Computed values

crystal & method & closest C(ads)–Mo(surf) contact [Å] & closest O(ads)–Mo(surf) contact [Å] & r_max(C–C), adsorbate-internal bonds [Å] & r(C–O) within the adsorbate [Å] \\
\hline
CHCHC(O)CHCHC adsorbed on the Mo (110) facet & rev-vdW-DF2 & 2.06 & 2.10 & 1.49 & 1.37 \\